Computed values

Sr2B4SnPbS12 (P-1, No. 2) by HSE06 (remark: doubtful: it includes the strain energy of another functional's geometry) => ΔE_mix vs. R-3 SrB2PbS6 and R-3 SrB2SnS6 -1.125 meV/atom